Formula	Case	Functional	Remark	Result
polar o-phase (Pca21) ZrO2 (101) film with 8 layers of metal ions and vacuum on both sides	spontaneous polarization along c, positive termination takes up 2 OH⁻ and negative termination 2 H⁺, both per 37 Å²	one-shot HSE06 on r²SCAN+rVV10 orbitals and geometries	not checked against measurements	polymorph energy of the bulk from which the slab was cut, measured from the monoclinic (P21/c) bulk 62.4 meV per cation
a free-standing (110) film of 8 cation layers cut from cubic (Fm-3m) HfO2	with 2 H2O taken up on each face per 36 Å² cell	r²SCAN on r²SCAN+rVV10 geometries	not checked against measurements	polymorph energy of the bulk from which the slab was cut, measured from the monoclinic (P21/c) bulk 233.2 meV per cation
polar o-phase (Pca21) Hf0.5Zr0.5O2 (111) film with 5 layers of metal ions and vacuum on both sides	polar axis: c, ordering: alternate Hf and Zr planes, adsorbates: none	LDA on r²SCAN+rVV10 geometries	not checked against measurements	polymorph energy of the bulk from which the slab was cut, measured from the monoclinic (P21/c) bulk 43.3 meV per cation; difference in vacuum energy level, positively poled face minus negatively poled face -1.74 eV